| Formula | Space group | System | Functional | Remark | Result |
|---|---|---|---|---|---|
| InGaZnO4 | P2/m | Rh on Ga's site, with its cations ordered, in its lowest form at each charge | DD-r2SCAN | the supercell may bias an open shell's anisotropy; not checked against measurements | lowest principal elastic dipole moment at charge +1 and EF = Ev (positive sign: defect expands the lattice) 2.9 eV; intermediate principal double-force moment of the defect (elastic dipole, positive = expansive), charge +1, Fermi level at the top of the valence band 6.9 eV; highest principal component of the elastic dipole tensor, P_max (charge state +1, Fermi level at the valence band maximum, positive for expansion of the host) 7.8 eV |
| hexagonal gallium nitride | - | Va_Ga-O_N complex, ground-state configuration in each charge state | r2SCAN meta-GGA | not checked against measurements | lowest principal elastic dipole moment at charge -1 and EF = Ev (positive sign: defect expands the lattice) -1.6 eV; intermediate principal double-force moment of the defect (elastic dipole, positive = expansive), charge -1, Fermi level at the top of the valence band 2.5 eV; highest principal component of the elastic dipole tensor, P_max (charge state -1, Fermi level at the valence band maximum, positive for expansion of the host) 3.6 eV |
| baddeleyite (zirconia) | - | point defect Os_Zr, ground-state configuration in each charge state | HSE06 hybrid DFT | the supercell may bias an open shell's anisotropy; not checked against measurements | lowest eigenvalue of the elastic dipole tensor in charge state 0 (positive for lattice expansion) -9.1 eV; middle principal value of the elastic dipole tensor Pij at q = 0 (positive = expands the crystal) -1.7 eV; highest principal component of the elastic dipole tensor, P_max (charge state 0, positive for expansion of the host) 2.9 eV |
| alpha-Al2O3 | R-3c | Bi on Al's site, in its lowest form at each charge | HSE06 hybrid DFT | the supercell may bias an open shell's anisotropy; not checked against measurements | lowest principal elastic dipole moment at charge +1 and EF = Ev (positive sign: defect expands the lattice) 23.3 eV; intermediate principal double-force moment of the defect (elastic dipole, positive = expansive), charge +1, Fermi level at the top of the valence band 23.8 eV; highest principal component of the elastic dipole tensor, P_max (charge state +1, Fermi level at the valence band maximum, positive for expansion of the host) 23.8 eV |
| L12 scandium trialuminide | - | point defect Ni_Sc | DFT (PBEsol) | not checked against measurements | algebraically smallest eigenvalue of Pij, the elastic dipole tensor (positive if the crystal expands) -4.2 eV; P2, elastic dipole tensor eigenvalue with P1 ≤ P2 ≤ P3 (positive for expansion) -4.2 eV; maximum eigenvalue of the elastic dipole tensor Pij (positive = expansive) 0.5 eV |
| cubic indium oxide | - | point defect As_O, ground-state configuration in each charge state | HSE06 hybrid DFT | not checked against measurements | lowest principal elastic dipole moment at charge +1 and EF = Ev (positive sign: defect expands the lattice) 11.3 eV; intermediate principal double-force moment of the defect (elastic dipole, positive = expansive), charge +1, Fermi level at the top of the valence band 17.5 eV; highest principal component of the elastic dipole tensor, P_max (charge state +1, Fermi level at the valence band maximum, positive for expansion of the host) 29.8 eV |
| β-silicon nitride | P6₃/m | point defect Cr_Si, ground-state configuration in each charge state | r2SCAN meta-GGA | the supercell may bias an open shell's anisotropy; not checked against measurements | lowest eigenvalue of the elastic dipole tensor in charge state 0 (positive for lattice expansion) 4.9 eV; middle principal value of the elastic dipole tensor Pij at q = 0 (positive = expands the crystal) 8.3 eV; highest principal component of the elastic dipole tensor, P_max (charge state 0, positive for expansion of the host) 9.7 eV |
| 4H-silicon carbide | - | point defect Siᵢ, ground-state configuration in each charge state | HSE06 hybrid DFT | not checked against measurements | lowest eigenvalue of the elastic dipole tensor in charge state 0 (positive for lattice expansion) 9.1 eV; middle principal value of the elastic dipole tensor Pij at q = 0 (positive = expands the crystal) 17.9 eV; highest principal component of the elastic dipole tensor, P_max (charge state 0, positive for expansion of the host) 38.4 eV |
| baddeleyite-type hafnium oxide | - | Fᵢ-F_O complex, ground-state configuration in each charge state | r2SCAN meta-GGA | not checked against measurements | lowest eigenvalue of the elastic dipole tensor in charge state 0 (positive for lattice expansion) -2.1 eV; middle principal value of the elastic dipole tensor Pij at q = 0 (positive = expands the crystal) 2.2 eV; highest principal component of the elastic dipole tensor, P_max (charge state 0, positive for expansion of the host) 5.5 eV |
| cubic Y2O3 | Ia-3 | F on O's site next to interstitial H, in its lowest form at each charge | r2SCAN meta-GGA | the supercell may bias an open shell's anisotropy; not checked against measurements | lowest principal elastic dipole moment at charge -1 and EF = Ev (positive sign: defect expands the lattice) 3.5 eV; intermediate principal double-force moment of the defect (elastic dipole, positive = expansive), charge -1, Fermi level at the top of the valence band 6.3 eV; highest principal component of the elastic dipole tensor, P_max (charge state -1, Fermi level at the valence band maximum, positive for expansion of the host) 7.2 eV |
| zinc-blende ZnS | - | Va_Zn-Va_Zn complex, ground-state configuration in each charge state | HSE06 hybrid DFT | the pair may not be bound; not checked against measurements | lowest principal elastic dipole moment at charge -3 and EF = Ev (positive sign: defect expands the lattice) -7.0 eV; intermediate principal double-force moment of the defect (elastic dipole, positive = expansive), charge -3, Fermi level at the top of the valence band -4.9 eV; highest principal component of the elastic dipole tensor, P_max (charge state -3, Fermi level at the valence band maximum, positive for expansion of the host) -3.8 eV |
| diamond-cubic germanium | Fd3̄m | Oᵢ-Hᵢ complex, ground-state configuration in each charge state | r2SCAN meta-GGA | - | lowest principal elastic dipole moment at charge +1 and EF = Ev (positive sign: defect expands the lattice) 4.4 eV; intermediate principal double-force moment of the defect (elastic dipole, positive = expansive), charge +1, Fermi level at the top of the valence band 5.2 eV; highest principal component of the elastic dipole tensor, P_max (charge state +1, Fermi level at the valence band maximum, positive for expansion of the host) 16.9 eV |
| cubic boron arsenide | F4̄3m | point defect Va_B, ground-state configuration in each charge state | r2SCAN meta-GGA | not checked against measurements | lowest principal elastic dipole moment at charge -2 and EF = Ev (positive sign: defect expands the lattice) -6.5 eV; intermediate principal double-force moment of the defect (elastic dipole, positive = expansive), charge -2, Fermi level at the top of the valence band 1.1 eV; highest principal component of the elastic dipole tensor, P_max (charge state -2, Fermi level at the valence band maximum, positive for expansion of the host) 1.1 eV |
| carbon | Fd3̄m | As_C-Al_C complex, ground-state configuration in each charge state | HSE06 hybrid DFT | - | lowest principal elastic dipole moment at charge +2 and EF = Ev (positive sign: defect expands the lattice) 20.3 eV; intermediate principal double-force moment of the defect (elastic dipole, positive = expansive), charge +2, Fermi level at the top of the valence band 65.6 eV; highest principal component of the elastic dipole tensor, P_max (charge state +2, Fermi level at the valence band maximum, positive for expansion of the host) 65.6 eV |
| diamond cubic silicon | - | point defect N_Si, ground-state configuration in each charge state | HSE06 hybrid DFT | - | lowest principal elastic dipole moment at charge -1 and EF = Ev (positive sign: defect expands the lattice) -20.5 eV; intermediate principal double-force moment of the defect (elastic dipole, positive = expansive), charge -1, Fermi level at the top of the valence band -20.5 eV; highest principal component of the elastic dipole tensor, P_max (charge state -1, Fermi level at the valence band maximum, positive for expansion of the host) 0.8 eV |
| beta-gallium oxide | - | Hᵢ-N_O complex, ground-state configuration in each charge state | r2SCAN meta-GGA | the pair may not be bound; the supercell may bias an open shell's anisotropy; not checked against measurements | lowest principal elastic dipole moment at charge +3 and EF = Ev (positive sign: defect expands the lattice) -1.7 eV; intermediate principal double-force moment of the defect (elastic dipole, positive = expansive), charge +3, Fermi level at the top of the valence band 13.1 eV; highest principal component of the elastic dipole tensor, P_max (charge state +3, Fermi level at the valence band maximum, positive for expansion of the host) 16.5 eV |
| face-centered cubic aluminum | - | defect pair of a vacancy and a substitutional vanadium impurity, in the lowest-energy configuration along its migration path | DFT (PBEsol) | this method missed its lab check | algebraically smallest eigenvalue of Pij, the elastic dipole tensor (positive if the crystal expands) -6.9 eV; P2, elastic dipole tensor eigenvalue with P1 ≤ P2 ≤ P3 (positive for expansion) -5.9 eV; maximum eigenvalue of the elastic dipole tensor Pij (positive = expansive) -5.9 eV |
| alpha-quartz silica | P3₂21 | Va_O-P_Si complex, ground-state configuration in each charge state | HSE06 hybrid DFT | depends on the cell's size; not checked against measurements | lowest principal elastic dipole moment at charge -1 and EF = Ev (positive sign: defect expands the lattice) -13.8 eV; intermediate principal double-force moment of the defect (elastic dipole, positive = expansive), charge -1, Fermi level at the top of the valence band 0.4 eV; highest principal component of the elastic dipole tensor, P_max (charge state -1, Fermi level at the valence band maximum, positive for expansion of the host) 4.0 eV |
| sinoite (disilicon dinitride oxide) | - | point defect P_Si, ground-state configuration in each charge state | HSE06 hybrid DFT | not checked against measurements | lowest principal elastic dipole moment at charge -1 and EF = Ev (positive sign: defect expands the lattice) -2.9 eV; intermediate principal double-force moment of the defect (elastic dipole, positive = expansive), charge -1, Fermi level at the top of the valence band 5.6 eV; highest principal component of the elastic dipole tensor, P_max (charge state -1, Fermi level at the valence band maximum, positive for expansion of the host) 13.9 eV |
| wurtzite zinc oxide | - | point defect Liᵢ, ground-state configuration in each charge state | DD-r2SCAN | not checked against measurements | lowest principal elastic dipole moment at charge +1 and EF = Ev (positive sign: defect expands the lattice) 4.8 eV; intermediate principal double-force moment of the defect (elastic dipole, positive = expansive), charge +1, Fermi level at the top of the valence band 6.1 eV; highest principal component of the elastic dipole tensor, P_max (charge state +1, Fermi level at the valence band maximum, positive for expansion of the host) 6.1 eV |
| cubic gallium arsenide | - | point defect Hᵢ, ground-state configuration in each charge state | DD-r2SCAN | - | lowest principal elastic dipole moment at charge -1 and EF = Ev (positive sign: defect expands the lattice) 0.7 eV; intermediate principal double-force moment of the defect (elastic dipole, positive = expansive), charge -1, Fermi level at the top of the valence band 1.9 eV; highest principal component of the elastic dipole tensor, P_max (charge state -1, Fermi level at the valence band maximum, positive for expansion of the host) 1.9 eV |
| magnesium oxide | Fm3̄m | Va_O-B_Mg complex, ground-state configuration in each charge state | DD-r2SCAN | the supercell may bias an open shell's anisotropy; not checked against measurements | lowest principal elastic dipole moment at charge +2 and EF = Ev (positive sign: defect expands the lattice) 2.6 eV; intermediate principal double-force moment of the defect (elastic dipole, positive = expansive), charge +2, Fermi level at the top of the valence band 4.8 eV; highest principal component of the elastic dipole tensor, P_max (charge state +2, Fermi level at the valence band maximum, positive for expansion of the host) 10.5 eV |
| HZO | Pc | Hᵢ-W_Hf complex, chemically ordered alloy, most stable configuration at every charge state | r2SCAN meta-GGA | the supercell may bias an open shell's anisotropy; not checked against measurements | lowest principal elastic dipole moment at charge +1 and EF = Ev (positive sign: defect expands the lattice) -5.2 eV; intermediate principal double-force moment of the defect (elastic dipole, positive = expansive), charge +1, Fermi level at the top of the valence band 0.3 eV; highest principal component of the elastic dipole tensor, P_max (charge state +1, Fermi level at the valence band maximum, positive for expansion of the host) 2.2 eV |
| hexagonal lanthanum oxide | - | point defect Ti_La, ground-state configuration in each charge state | DD-r2SCAN | not checked against measurements | lowest principal elastic dipole moment at charge +1 and EF = Ev (positive sign: defect expands the lattice) -7.7 eV; intermediate principal double-force moment of the defect (elastic dipole, positive = expansive), charge +1, Fermi level at the top of the valence band -7.7 eV; highest principal component of the elastic dipole tensor, P_max (charge state +1, Fermi level at the valence band maximum, positive for expansion of the host) 3.0 eV |